Calculations on a single W adatom at a close-packed step of Mo(110) with RPBE (remark: the same calculation in r2SCAN+rVV10 missed its lab check on barriers) yield a hopping activation energy on the upper side of the step, on the terrace of 0.703 eV, an E_d for hopping along the lower side of the step edge of 0.706 eV, an energy barrier for an adatom at the upper step edge to hop down to the lower terrace of 1.706 eV, an E_ES (hopping), descent saddle relative to terrace saddle of 1.413 eV, an E_a for step descent by exchange (initial state at the upper step edge) of 0.663 eV and an ES barrier for descent by exchange, E_saddle(step) − E_saddle(terrace) of 0.371 eV.
Calculations on a Ru monomer at a triangular-microfacet B step of Ru(0001) with every third edge atom replaced by Ge with DFT (PBEsol) (remark: the same calculation in r2SCAN+rVV10 missed its lab check on barriers; the adatom is metastable, as it's lower once it enters or rearranges the surface; functionals disagree on its spin; the added element's arrangement is assumed) yield a hopping activation energy on the upper side of the step, on the terrace of 0.888 eV, an E_d for hopping along the lower side of the step edge of 0.754 eV, an energy barrier for an adatom at the upper step edge to hop down to the lower terrace of 0.683 eV, an E_ES (hopping), descent saddle relative to terrace saddle of 0.253 eV, an E_a for step descent by exchange (initial state at the upper step edge) of 0.071 eV and an ES barrier for descent by exchange, E_saddle(step) − E_saddle(terrace) of -0.359 eV.
Calculations on an isolated Rh adatom at an Ni-alloyed B-type step edge on Rh(111) (Ni in alternate edge sites) with DFT (PBEsol) (remark: the same calculation in r2SCAN+rVV10 missed its lab check on barriers; functionals disagree on its spin; the added element's arrangement is assumed) yield a hopping activation energy on the upper side of the step, on the terrace of 0.205 eV, an E_d for hopping along the lower side of the step edge of 0.569 eV, an energy barrier for an adatom at the upper step edge to hop down to the lower terrace of 0.641 eV, an E_ES (hopping), descent saddle relative to terrace saddle of 0.422 eV, an E_a for step descent by exchange (initial state at the upper step edge) of 0.196 eV and an ES barrier for descent by exchange, E_saddle(step) − E_saddle(terrace) of -0.023 eV.
With RPBE, we obtain for an isolated Cu adatom at an Mg-alloyed B-type step edge on Cu(111) (Mg in alternate edge sites) (remark: the same calculation in r2SCAN+rVV10 missed its lab check on barriers; the adatom is metastable, as it's lower once it enters or rearranges the surface; the added element's arrangement is assumed) a hopping activation energy on the upper side of the step, on the terrace of 0.085 eV, an E_d for hopping along the lower side of the step edge of 0.435 eV, an energy barrier for an adatom at the upper step edge to hop down to the lower terrace of 0.487 eV, an E_ES (hopping), descent saddle relative to terrace saddle of 0.230 eV, an E_a for step descent by exchange (initial state at the upper step edge) of 0.120 eV and an ES barrier for descent by exchange, E_saddle(step) − E_saddle(terrace) of -0.137 eV.
With RPBE, we obtain for an Ir monomer at a step with a close-packed edge row on Ir(100) (remark: the same calculation in r2SCAN+rVV10 missed its lab check on barriers) a hopping activation energy on the upper side of the step, on the terrace of 1.014 eV, an E_d for hopping along the lower side of the step edge of 0.990 eV, an energy barrier for an adatom at the upper step edge to hop down to the lower terrace of 1.275 eV, an E_ES (hopping), descent saddle relative to terrace saddle of 0.225 eV, an E_a for step descent by exchange (initial state at the upper step edge) of 1.122 eV and an ES barrier for descent by exchange, E_saddle(step) − E_saddle(terrace) of 0.072 eV.